Calculations on monoclinic HLaO2 (P21/m) with DFT-r2SCAN yield an electron effective mass m* of 0.56 m₀.
Calculations on monoclinic HfPtS4 (P2/m) (+1.5% [100] uniaxial strain) with PBE+D3(BJ) yield an electron effective mass m* of 0.43 m₀.
With WC, we obtain for corundum-type indium(III) oxide (R-3c) an electron effective mass m* of 0.13 m₀. In experiments on In2O3 (Ia-3), the electron mass is 0.3 m_e (crystalline).
Calculations on monoclinic ordered W0.5Mo0.5O2 (Cm) with DFT-r2SCAN (remark: doubtful) yield an electron effective mass m* of 0.64 m₀.
Calculations on cubic La2Zr2O7 (lanthanum zirconate) (Fd-3m) (+4.5% uniaxial deformation along [001], cell otherwise fixed) with RPBE (remark: doubtful) yield an electron effective mass m* of 2.61 m₀.
With LAK, we obtain for CdHg2ZnTe4 (Pmm2) an electron effective mass m* of 0.04 m₀.
Calculations on tetragonal Al2BaO6Zr (I-42m) with DFT-PBE yield an electron effective mass m* of 2.10 m₀.
Calculations on ZrGe4SiN8 (R3m) with DFT (LDA) yield an electron effective mass m* of 0.26 m₀.
Calculations on antifluorite Mg2Ge (Fm-3m) with GLLB-SC yield an electron effective mass m* of 0.25 m₀. Experiment gives it an electron mass of 0.18 m_e (density-of-states).
With optB88-vdW, we obtain for rhombohedral C2SiTi (R3m) (biaxial ε∥ = +1%, (0001) plane) an electron effective mass m* of 0.78 m₀.
Calculations on monoclinic ordered In0.5Ga0.5S0.5Se0.5 (Pm) (+0.75% [100] uniaxial strain) with PBE+D3(BJ) yield an electron effective mass m* of 0.12 m₀.
Calculations on Na3GaF6 (Fm-3m) (on the lattice of Na3InF6) with AM05 yield an electron effective mass m* of 0.56 m₀.
With DFT-PBEsol, we obtain for a sheet of BaSb2Te4 an electron effective mass m* of 0.11 m₀.
Calculations on rhombohedral AgAlO2 (silver aluminate) (R3m) (at p = 4.5 GPa) with RPBE+D3+SOC yield an electron effective mass m* of 0.33 m₀.
Calculations on tetragonal MgO2Sn (P4mm) with rVV10 yield an electron effective mass m* of 0.52 m₀.
With DFT-r2SCAN, we obtain for rhombohedral GaO3Y (R32) an electron effective mass m* of 0.39 m₀.